Computed values

compound; symmetry; case; method; result
Hf5SiN8; R-3m; -; PBEsol; "a-axis length 6.311 Å; length of lattice vector c 14.86 Å; density ρ 10.04 g cm⁻³; average nearest-neighbour interatomic distance 2.028 Å; shortest center-to-vertex distance in the Hf coordination polyhedron 1.980 Å; d_max from Hf to its first coordination shell 2.168 Å"
ZrRuCo5Ge6; #35; under biaxial strain of +1.5% in the (010) plane; PBEsol; "a-axis length 5.055 Å; lattice parameter b 8.814 Å; length of lattice vector c 7.840 Å; density ρ 8.773 g cm⁻³; average nearest-neighbour interatomic distance 2.455 Å; shortest center-to-vertex distance in the Zr coordination polyhedron 2.667 Å"